Crystal; Space group; Method; Result
Br5 Cs1 In4; I4/mmm; r²SCAN+rVV10; mean atomic volume 37.8 Å³/atom
Pd1 Pt5 Zr2; Pbam; DFT (r2SCAN); "ε2 at 3 eV excluding the intraband (Drude) term 31; ε2 at 5 eV excluding the intraband (Drude) term 9.5"
Hf1 Pd1 Se2; P21/c; r²SCAN+SOC; "spin-splitting energy ΔE (VB) 0.00 meV; valence-band spin-splitting strength αv 0.00 eV Å; CB spin splitting 0.00 meV; conduction-band spin-splitting coefficient α 0.00 eV Å"
P4 Sr1; P21/c; r²SCAN+rVV10; "m*_DOS (electrons) 1.4 mₑ; conduction band effective density of states Nc at 300 K 4e+19 per cm³; energy of the next conduction band above the lowest one 0.91 eV; effective mass of a hole (m*h) 0.50 mₑ; valence-band density-of-states effective mass 0.51 mₑ; effective DOS Nv (T = 300 K) 9.1e+18 per cm³"
Ni2 Si1 Ti1; P63/mmc; DFT (r2SCAN); "ε2 at 3 eV excluding the intraband (Drude) term 20; ε2 at 5 eV excluding the intraband (Drude) term 8.6"
Tl9ThTe6; I4/m; r²SCAN+rVV10; "zz component of the Th electric-field-gradient tensor in its principal axis system -6.74 ×10²¹ V/m²; asymmetry parameter of the electric field gradient at Th 0.00; abs(CQ) for Th 507 MHz; highest nuclear quadrupole resonance frequency of thorium 152 MHz"
Ga1 In1 S4 Zn1; I-4; DFT (r2SCAN); "rigidity modulus 24.6 GPa; Young's modulus 62.3 GPa; Poisson's ratio 0.27; volumetric mass density 3.94 g/cm3; bulk modulus (K) 44.1 GPa; Ranganathan–Ostoja-Starzewski anisotropy index 1.1"
CaIrGaSn; C2/m; DFT (r2SCAN); "R at λ = 450 nm 43 %; R at λ = 550 nm 47 %; R at λ = 633 nm 55 %; R at λ = 650 nm 56 %"